crystal  symmetry  functional  result
tetragonal Sc3Ni2In  P4/mmm, #123  r2SCAN meta-GGA  average volume per atom 17.8 Å^3/atom
monoclinic chromium(II) bromide  C2/m, #12  r2SCAN+U+rVV10  elastic stiffness constant C44 6.3 GPa; elastic stiffness constant C55 6.5 GPa; elastic stiffness constant C66 13.3 GPa; elastic stiffness constant C15 -1.1 GPa; elastic stiffness constant C25 2.4 GPa; elastic stiffness constant C35 1.5 GPa
monoclinic Sc3SiSe  P21/m, #11  r2SCAN meta-GGA  calculated band gap 0.00 eV
rhombohedral Y8SiAs3Te4  R-3m, #166  r2SCAN+rVV10  elastic stiffness constant C11 134 GPa; elastic stiffness constant C12 35.6 GPa; elastic stiffness constant C13 50.4 GPa; elastic stiffness constant C33 117 GPa; elastic stiffness constant C44 61.4 GPa; elastic stiffness constant C14 -20.8 GPa
C9H13N5O6  P-1  r2SCAN+rVV10  formation energy -0.34 eV atom⁻¹
triclinic Pd5Cu2Ag2  P-1, #2  r2SCAN meta-GGA  reflectivity at 450 nm 55 %; reflectivity at 550 nm 60 %; reflectivity at 633 nm 63 %; reflectivity at 650 nm 64 %
SrMg4Cu  Pmma  r2SCAN meta-GGA  first-neighbor distance r(Mg–Cu) 2.64 angstrom; first-neighbor distance r(Sr–Cu) 3.18 angstrom
orthorhombic Fe5Ga2B2  Cmce, #64  r2SCAN meta-GGA  first-neighbor distance r(B–B) 1.80 angstrom; first-neighbor distance r(Fe–B) 2.13 angstrom; first-neighbor distance r(Fe–Ga) 2.54 angstrom
cubic Nb3W  Fm-3m, #225  r2SCAN meta-GGA  reflectivity at 450 nm 55 %; reflectivity at 550 nm 56 %; reflectivity at 633 nm 57 %; reflectivity at 650 nm 58 %
monoclinic GaIrO4  P21/c, #14  r2SCAN meta-GGA  average volume per atom 10.3 Å^3/atom
tetragonal NiAl8  I4/mmm, #139  r2SCAN meta-GGA  elastic stiffness constant C11 147 GPa; elastic stiffness constant C12 89.9 GPa; elastic stiffness constant C13 77.8 GPa; elastic stiffness constant C33 166 GPa; elastic stiffness constant C44 44.4 GPa; elastic stiffness constant C66 50.4 GPa
orthorhombic YBi2RuO8  Cmmm, #65  r2SCAN meta-GGA  density of states at the Fermi level with spin-orbit coupling 0.12 per eV per atom
CaAu2Al4Si  P4/nmm  r2SCAN meta-GGA  n(Au 5d) per atom summed over filled states 9.5; occupied Au 5d band center relative to the Fermi level -6.19 eV; n(Al 3p) per atom summed over filled states 2.3; occupied Al 3p band center relative to the Fermi level -3.95 eV; n(Si 3p) per atom summed over filled states 3.4; occupied Si 3p band center relative to the Fermi level -3.37 eV
monoclinic Y2Rh2In  C2/c, #15  r2SCAN meta-GGA  N_4d(EF) of Y in states/(eV·Y atom) 0.58; N_4d(EF) of Rh in states/(eV·Rh atom) 0.48; N_5s(EF) of In in states/(eV·In atom) 0.051; N_5p(EF) of In in states/(eV·In atom) 0.52
GdCu6  Pnma  r2SCAN meta-GGA  mean Bader charge on gadolinium atoms 1.56 e; mean Bader charge on copper atoms -0.26 e
SrGeO3  C2/c  r2SCAN meta-GGA  energy separation between the two highest valence bands 0.15 eV